HSEsol run on (111) cuprite Cu2O surface, 4.9-Å-thick slab finished: electron affinity = 4.07 eV [experiment: Cu2O (cuprite, Pn-3m): electron affinity 3.3 eV (approximate)]
r2SCAN meta-GGA run on CdZn2Se3 in P63mc, (10-10) surface, 10.6 Å film finished: electron affinity = 4.03 eV
DFT-LDA run on ordered Hf0.5Zr0.5Se2 in P2_1/m, monoclinic, isolated sheet, number of layers: 2 finished: electron affinity = 5.45 eV
DFT (PBE) run on (11-20) GaInNAs surface in R3m, rhombohedral, 7.4-Å-thick slab finished: electron affinity = 4.38 eV
optB86b-vdW run on HgPbTe2 in R3m, rhombohedral, isolated sheet, number of layers: 2 (remark: doubtful) finished: electron affinity = 4.92 eV
DFT (PBEsol) run on ordered In0.5Ga0.5Se, isolated sheet (remark: doubtful) finished: electron affinity = 3.67 eV
vdW-DF-cx run on α-quartz SiO2 in P3221, (0001) surface, 9.1 Å film finished: electron affinity = 4.77 eV [experiment: SiO2 (amorphous): electron affinity 0.9 eV (298 K)]
LAK run on (110) zinc-blende CdSe surface, 6.6-Å-thick slab finished: electron affinity = 4.06 eV [experiment: CdSe (hexagonal, P63mc): electron affinity 4.95 eV]
DFT (PBE) run on NaAgBi2Cl8, sheet finished: electron affinity = 4.56 eV
DFT (PBEsol) run on (100) ordered Sc0.6Ga0.4N surface in C2/m, monoclinic, 13.5-Å-thick slab finished: electron affinity = 3.52 eV
DFT (PBEsol) run on (100) rutile SnO2 surface, 11.9-Å-thick slab finished: electron affinity = 6.61 eV [experiment: SnO2 (rutile, P42/mnm): electron affinity 4.5 eV (approximate, from conduction band minimum versus vacuum)]
DFT (PBE) run on (100) ferroelectric orthorhombic ZrO2 surface, 7.9-Å-thick slab finished: electron affinity = 3.82 eV [experiment: ZrO2 (phase not stated): electron affinity 2.07 eV]
DFT (PBEsol) run on MgO2 in R-3m, (11-20) surface, 7.9 Å film finished: electron affinity = 2.27 eV
HSE06 hybrid DFT run on (110) zinc-blende GaSb surface in F-43m, cubic, 8.6-Å-thick slab finished: electron affinity = 3.74 eV [experiment: electron affinity 4.06 eV (single crystal, (110) face, photoelectric threshold minus gap)]
r2SCAN+D3(BJ)+SOC run on GaTaO4 in I41/amd, (110) surface, 9.1 Å film finished: electron affinity = 3.98 eV
LAK run on IrTaTe4, isolated sheet finished: electron affinity = 4.37 eV
DFT (PBEsol) run on (10-10) LiSbTe2 surface in P-3m1, trigonal, 7.4-Å-thick slab finished: electron affinity = 4.10 eV
vdW-DF-cx run on (110) BaLi4P2 surface in I4_1/amd, tetragonal, 8.2-Å-thick slab finished: electron affinity = 2.62 eV
DFT-LDA run on (110) chalcopyrite InCuTe2 surface, 6.5-Å-thick slab finished: electron affinity = 4.72 eV
r2SCAN+rVV10 run on (110) thortveitite-type Cd2As2O7 surface, 16.4-Å-thick slab finished: electron affinity = 5.14 eV
PBE+SOC run on GaAl2In3Se4Te2, isolated sheet finished: electron affinity = 3.79 eV
DFT (PBE) run on (11-20) CuPt-type In0.5Al0.5P surface, 8.0-Å-thick slab finished: electron affinity = 4.19 eV
DFT (PBEsol) run on (11-20) wurtzite AlN surface, 6.3-Å-thick slab finished: electron affinity = 3.12 eV [experiment: AlN (wurtzite, P63mc): electron affinity 1.9 eV (298 K)]
r2SCAN+D4 run on In2NP, (100)-oriented film, film thickness ~8 Å, plane indexed on the ordered lattice, Sb replacing the outermost P atoms finished: electron affinity = 3.99 eV